Crystal, Symmetry, System, Method, Remark, Result
NaInRuH6, "P312, No. 149", -, DFT (PBEsol), -, min. optical phonon freq. at Γ (imag. as negative) 102.7 1/cm
rock-salt baria, "Fm-3m, No. 225", +0.5% (001) biaxial strain, r2SCAN meta-GGA, doubtful: two programs disagree under PBEsol, min. optical phonon freq. at Γ (imag. as negative) 91.97 1/cm
WVSi2, "P-6m2, No. 187", -, BEEF-vdW, -, min. optical phonon freq. at Γ (imag. as negative) 170.6 1/cm
ZrPt2Ag, I4/mmm, -, HSE06 hybrid DFT, -, min. optical phonon freq. at Γ (imag. as negative) 118.6 1/cm
BaCu2HfSe4, "I222, No. 23", -, DFT (PBEsol), -, min. optical phonon freq. at Γ (imag. as negative) -33.70 1/cm
La2CoRh2Ni, "C2/m, No. 12", "+1.6% [010] uniaxial strain, lateral dimensions fixed", r2SCAN meta-GGA, -, min. optical phonon freq. at Γ (imag. as negative) 81.90 1/cm
lanthanum diselenide, "C2/m, No. 12", -, WC, -, min. optical phonon freq. at Γ (imag. as negative) 54.67 1/cm
RbNa2TaSe4, I-42m, -, DFT (PBEsol), -, min. optical phonon freq. at Γ (imag. as negative) 40.50 1/cm; one-third of the trace of the high-frequency dielectric tensor 4.431; direction-averaged n(0) 2.105; birefringence (n_e − n_o) 0.019
La2CoNiO6, "R-3, No. 148", +3.6% [11-20]/[1-100] shear strain, DFT (PBEsol), doubtful, min. optical phonon freq. at Γ (imag. as negative) 52.97 1/cm
zirconium disulphide, "Pbca, No. 61", -, DFT (PBEsol), -, min. optical phonon freq. at Γ (imag. as negative) 62.50 1/cm
Ti6N, "P-31m, No. 162", +0.5% (0001) biaxial strain, GFN1-xTB (tight binding), -, min. optical phonon freq. at Γ (imag. as negative) 165.3 1/cm
Al4NP2Bi, "P-4m2, No. 115", -, DFT (PBEsol), -, min. optical phonon freq. at Γ (imag. as negative) 33.35 1/cm
Ir3In, "I4/mmm, No. 139", -, PET-OMAD-S (machine-learned potential), -, min. optical phonon freq. at Γ (imag. as negative) 130.5 1/cm
FrAuSe, "Cmcm, No. 63", in the FrAuS lattice, DFT (PBEsol), -, min. optical phonon freq. at Γ (imag. as negative) 11.28 1/cm
In2GaAlAs3P, "Cm, No. 8", -2% (001) biaxial strain, r2SCAN meta-GGA, -, min. optical phonon freq. at Γ (imag. as negative) 49.29 1/cm
Tl2GaAl2N5, "I-4m2, No. 119", -, PET-OMAD-S+D3(BJ) (machine-learned potential), -, min. optical phonon freq. at Γ (imag. as negative) 49.81 1/cm